{"compound": "La2PdIrMg4", "space_group": "Amm2", "system": "on the lattice of La2PdIrIn4", "method": "vdW-DF-cx", "density of states N(E) averaged over approximately E_F ± 0.2 eV [states/eV per atom]": 0.689}
{"compound": "Ge5Sn", "space_group": "P3m1", "method": "PBEsol", "density of states N(E) averaged over approximately E_F ± 0.2 eV [states/eV per atom]": 0.058}
{"compound": "Nb4AuSiC2", "space_group": "P-6m2", "method": "LDA", "density of states N(E) averaged over approximately E_F ± 0.2 eV [states/eV per atom]": 0.553}
{"compound": "InSH", "space_group": "P-6m2", "method": "r2SCAN", "density of states N(E) averaged over approximately E_F ± 0.2 eV [states/eV per atom]": 0.264, "average Fermi velocity [10⁵ m/s]": 5.219}